Computed values

When a (111) film of Y2Ni6B (film thickness ~9 Å, plane indexed on the ordered lattice) is calculated with PBEsol+SOC, the average DOS within approximately ±0.2 eV of the Fermi level is 0.539 states/eV per atom.

We ran vdW-DF2 on the (10-10) face of Fe2Mo (P6_3/mmc, no. 194) (12.0 Å thick layer) and found that its average DOS within approximately ±0.2 eV of the Fermi level is 1.405 states/eV per atom, its spin polarisation near the Fermi level is -1.30 % and its highest spin moment of any atom is 2.225 μ_B.

We ran DFT-HSE06 on Fe5PtPd3Ni (P4mm, no. 99) and found that its average DOS within approximately ±0.2 eV of the Fermi level is 0.433 states/eV per atom, its spin polarisation near the Fermi level is -53.72 % and its highest spin moment of any atom is 3.472 μ_B.

We ran DFT (LDA) on FeCo2Al3 (P4/mmm, no. 123) and found that its average DOS within approximately ±0.2 eV of the Fermi level is 0.588 states/eV per atom, its spin polarisation near the Fermi level is -48.39 % and its highest spin moment of any atom is 0.482 μ_B.

When a (110) film of CaHg (approximately 10 Å thick) is calculated with DFT-r2SCAN, the average DOS within approximately ±0.2 eV of the Fermi level is 0.702 states/eV per atom.

When the (10-11) face of Ag5Al2 (R-3m, no. 166) (12.5 Å thick layer) is calculated with N12, the average DOS within approximately ±0.2 eV of the Fermi level is 0.316 states/eV per atom.

We ran r2SCAN+SOC on the (11-20) face of TiVMo2N4 (P-6m2, no. 187) (5.6 Å thick layer) and found that its average DOS within approximately ±0.2 eV of the Fermi level is 0.630 states/eV per atom.

When a (110) film of TiRu2Si (roughly 15 Å in thickness, outermost Si sites occupied by Pb) is calculated with DFT-PBEsol, the average DOS within approximately ±0.2 eV of the Fermi level is 0.482 states/eV per atom.

When ScGeTe3 (P2_1/m, no. 11) is calculated with DFT (LDA), the average DOS within approximately ±0.2 eV of the Fermi level is 0.438 states/eV per atom.

We ran TM on the (110) face of CoNi4 (I4/m, no. 87) (3.9 Å thick layer) and found that its average DOS within approximately ±0.2 eV of the Fermi level is 1.278 states/eV per atom, its spin polarisation near the Fermi level is -73.19 % and its highest spin moment of any atom is 1.886 μ_B.

We ran DFT (LDA) on a (0001) film of La2Pt6Zn (about 12 Å thick (on the ordered crystal's own axes)) and found that its average DOS within approximately ±0.2 eV of the Fermi level is 0.263 states/eV per atom.

We ran DFT-r2SCAN on a (110) film of CrTi2Te4 (film thickness ~7 Å, plane indexed on the ordered lattice) and found that its average DOS within approximately ±0.2 eV of the Fermi level is 0.247 states/eV per atom, its spin polarisation near the Fermi level is 99.98 % and its highest spin moment of any atom is 3.840 μ_B.

When a sheet of TaPt2S3Se3 (Cm) (2 layers) is calculated with DFT (LDA), the average DOS within approximately ±0.2 eV of the Fermi level is 0.506 states/eV per atom.

We ran BEEF-vdW on ScIrSn (P-62m, no. 189) and found that its average DOS within approximately ±0.2 eV of the Fermi level is 0.565 states/eV per atom.

When Ti2VGe2 (P4/mbm, no. 127) is calculated with BEEF-vdW, the average DOS within approximately ±0.2 eV of the Fermi level is 0.596 states/eV per atom.

When the (100) face of Nb2Ir2In (P4/mbm, no. 127) (3.8 Å thick layer) is calculated with DFT (LDA), the average DOS within approximately ±0.2 eV of the Fermi level is 0.995 states/eV per atom.

We ran DFT-PBEsol on MnNiCu2 (I4/mmm) and found that its average DOS within approximately ±0.2 eV of the Fermi level is 0.460 states/eV per atom, its mean carrier speed at the Fermi energy is 4.886 10⁵ m/s, its spin polarisation near the Fermi level is -4.25 %, its G_Hill is 68.53 GPa, its aggregate Young's modulus Y (VRH) is 181.4 GPa and its elastic stiffness coefficient c11 is 216.2 GPa.

We ran DFT (LDA) on a sheet of ScHfTe4 (P2/m, no. 10) (layer count 1) and found that its average DOS within approximately ±0.2 eV of the Fermi level is 0.363 states/eV per atom.

We ran rMS-RPBEl on Zr4N5 (C2/m, no. 12) and found that its average DOS within approximately ±0.2 eV of the Fermi level is 0.215 states/eV per atom.

When MgGa (Cmcm, no. 63) is calculated with DFT-r2SCAN, the average DOS within approximately ±0.2 eV of the Fermi level is 0.292 states/eV per atom and the mean carrier speed at the Fermi energy is 10.10 10⁵ m/s.

When the (110) face of LaYGa2 (P4/mmm, no. 123) (5.1 Å thick layer) is calculated with DFT-r2SCAN, the average DOS within approximately ±0.2 eV of the Fermi level is 0.781 states/eV per atom.

When the (110) face of IrPt8 (I4/mmm, no. 139) (11.7 Å thick layer) is calculated with vdW-DF-cx, the average DOS within approximately ±0.2 eV of the Fermi level is 1.842 states/eV per atom.

We ran HSEsol on the (111) face of Fe3As (Pm-3m, no. 221) (6.2 Å thick layer) and found that its average DOS within approximately ±0.2 eV of the Fermi level is 0.265 states/eV per atom, its spin polarisation near the Fermi level is -34.45 % and its highest spin moment of any atom is 3.160 μ_B.

When a (110) film of Mg3RhCu2 (roughly 9 Å in thickness, outermost Mg sites occupied by Ag) is calculated with HSEsol (remark: doubtful), the average DOS within approximately ±0.2 eV of the Fermi level is 0.277 states/eV per atom.

We ran DFT-PBEsol on the (100) face of Sc2Zn2Sn (P4/mbm, no. 127) (13.6 Å thick layer) and found that its average DOS within approximately ±0.2 eV of the Fermi level is 0.725 states/eV per atom.

When Zr4NbN4 (I4/m, no. 87) is calculated with HSEsol, the average DOS within approximately ±0.2 eV of the Fermi level is 0.249 states/eV per atom.

We ran WC on LaPtRhGe2 (P4/nmm, no. 129) and found that its average DOS within approximately ±0.2 eV of the Fermi level is 0.472 states/eV per atom.

We ran DFT-HSE06 on a (0001) film of Mg2CuAl (about 13 Å thick (on the ordered crystal's own axes), with Ca for the outermost Mg) and found that its average DOS within approximately ±0.2 eV of the Fermi level is 0.441 states/eV per atom.

We ran DFT (LDA) on NiBi (Cmcm, no. 63) and found that its average DOS within approximately ±0.2 eV of the Fermi level is 0.616 states/eV per atom and its mean carrier speed at the Fermi energy is 5.388 10⁵ m/s.

We ran DFT-PBEsol on the (100) face of Y2Pd2In (P4/mbm, no. 127) (7.7 Å thick layer) and found that its average DOS within approximately ±0.2 eV of the Fermi level is 0.649 states/eV per atom.

We ran r2SCAN+D3(BJ) on the (100) face of LaIrAl3 (I4mm, no. 107) (8.6 Å thick layer) (remark: doubtful) and found that its average DOS within approximately ±0.2 eV of the Fermi level is 0.590 states/eV per atom.

We ran mBEEF on a (100) film of SrCuZnGe2 (about 9 Å thick (on the ordered crystal's own axes)) and found that its average DOS within approximately ±0.2 eV of the Fermi level is 0.463 states/eV per atom.